DFT (r2SCAN) predicts that a Zn substitutional on Si (Zn_Si) in B20 TcSi (substituted fraction x = 1/16) has a substitutional energy of 1.57 eV.
SevenNet-0 (machine-learned potential) gives the (1 1 0) surface plane of CaY4Rh5 (P4/mmm) (9.6-Å-thick slab) a surface energy γ of 1.07 J/m^2.
r2SCAN+D3(BJ) gives the (0 0 1) surface plane of Sr7Ca3 (P-1) (10.2-Å-thick slab) a density of states within about 0.2 eV of the Fermi energy of 1.261 states/eV per atom.
vdW-DF2 predicts that Cu2Sn2As3Sb (C2) (remark: doubtful: it includes the strain energy of another functional's geometry) has a formation energy of 0.07 eV atom⁻¹.
AM05 predicts that Ni8Cu (I4/mmm) has a net spin moment of 0.51 μ_B/atom.
PET-MAD-S 1.6 (machine-learned potential) predicts that SnHg3Se4 (I-42m) has a mean atomic volume of 31.8 Å³/atom.
DFT-PBEsol predicts that a Sb substitutional on Si (Sb_Si) (site 2 of 4) in Sn2Si2Ge3 (Cm) (substituted fraction x = 1/12) has a cell length a of 7.231 Å, a b of 4.165 Å, a lattice parameter c of 23.90 Å, an average distance from the impurity site to the 4 nearest atoms of 2.758 Å and a relative change in mean atomic volume of 1.622 %.
HSE06+D3(BJ) predicts that a nanosheet of TaWS3Se (Cm) (1-layer) (remark: doubtful) has a work function φ of 6.04 eV.
DFT (r2SCAN) predicts that the (0 1 0) surface plane of wolframite-type GaTaO4 (16.7-Å-thick slab) has a surface energy γ of 1.51 J/m^2.
DFT (r2SCAN) predicts that a (010)-cut slab of Nb3MoRu2 (t_film ≈ 13 Å, surface ∥ parent {110}_cubic, outermost Ru → Ni) has a density of states within about 0.2 eV of the Fermi energy of 0.832 states/eV per atom.
DFT (r2SCAN) gives the (1 0 1) surface plane of Ti5RhSb2 (I4/mcm) (9.2-Å-thick slab) a surface energy γ of 1.61 J/m^2.
hybrid DFT (HSE06) predicts that PbSnSe2 (R-3m) has a calculated E_gap of 0.19 eV.
DFT (r2SCAN) predicts that Pt substituting for V in tetragonal scheelite BiVO4 (I41/a) (1 in 4) has a substitutional energy of 10.28 eV.
hybrid DFT (HSE06) gives the (1 0 0) surface plane of trirutile Ta2VO6 (7.1-Å-thick slab) (remark: not the ground state) a valence band maximum below the vacuum level of 5.26 eV.
DFT-PBEsol gives the (1 1 0) surface plane of Ta2MoFe (Fm-3m) (8.8-Å-thick slab) a work function φ of 4.69 eV.
r2SCAN+SOC gives a neutral Au-site vacancy (V_Au) (10-fold site) in CaPd4Au8 (C2/m) (supercell size: 26 atoms, reference: pure elements) (remark: doubtful: it includes the strain energy of another functional's geometry) a defect formation enthalpy ΔHf of 1.10 eV.